Computed values

ZnGePAs in Cc, (010) facet, 11.8 Å thick film; HSE06; electron affinity: 4.3 eV
In3Ga3As2Sb4 in Pmm2, Zn substituting for Ga (site 1 of 3), 1 in 6; HSE06; computed gap between filled and empty levels: 0.000 eV
NbSe2IBr in P-1, Cl at the I position, site fraction 1/6; LDA (remark: doubtful: it includes the strain energy of another functional's geometry); substitution energy: -0.6 eV
Mg2Cd3S4Te in I-4m2, Cu at the Mg position, 10% Cu doping; LDA; computed widest gap near the Fermi level: 0.930 eV; computed gap between filled and empty levels: 0.000 eV
Ni3Sn in I4/mmm, Bi substituting for Sn, 1 in 8; HSE06; substitution energy: 1.1 eV
YInAl6N8 in Pm, Sn at the Al position (site 2 of 6), site fraction 1/12; HSE06; computed widest gap near the Fermi level: 2.223 eV; computed gap between filled and empty levels: 0.000 eV
Fe5Zn in Cmmm, (010) facet, 5.9 Å thick film; PBEsol+DMFT; computed band gap: 0.0 eV
PdGa4Al in I4/mcm, neutral Ga antisite on the Pd site, 24 atoms/cell; r2SCAN (remark: doubtful); density of states within about 0.4 eV of the Fermi level: 0.272 states/eV per atom
CoC14N2H18O5 in Pm; LDA; largest spin moment on one atom: 2.496 μB
SrBi2O4 in R-3m, sheet, 2-layer stack; rev-vdW-DF2; electron affinity: 2.2 eV
PbSn2SSe2 in I4/mmm, (110) facet, 5.9 Å thick film; HSE06; computed smallest direct gap: 1.351 eV
La3RhAu in Cmcm, (110) facet, 11.7 Å thick film; r2SCAN; surface energy: 0.9 J/m²